DFT results

crystal  system  theory  remark  result
methylated amorphous SiO2 with 2.8 × 10¹⁴ Si-CH3/cm² and 1.4 × 10¹⁴ OH/cm² (SiOCH model)  HCl adsorbed on a full inhibitor layer of acetic acid (bound by AcOH + OH* → C2H3O2* + H2O; 0.7 per nm²), 1.45 nm² surface unit cell  r2SCAN+rVV10  one patch of a glass that a learned potential made; the slab may have a lower form  shortest distance from the molecule's H to the surface's O 1.85 Å; Q_Bader(adsorbate) -0.02 e
amorphous MoO3 slab with a surface OH density of 4.1 per nm², modeling the native oxide on molybdenum  tricarbonyl(trimethylenemethane)ruthenium adsorbed on a full inhibitor layer of ethanol (bound by EtOH + OH* → C2H5O* + H2O; 3.4 per nm²), less one molecule per cell,, 1.46 nm² surface unit cell  r2SCAN+rVV10  one patch of a glass that a learned potential made  shortest distance from the molecule's H to the surface's O 2.41 Å; z(Ru, precursor) − z(top heavy atom, undisturbed layer) -0.2 Å; Q_Bader(adsorbate) 0.01 e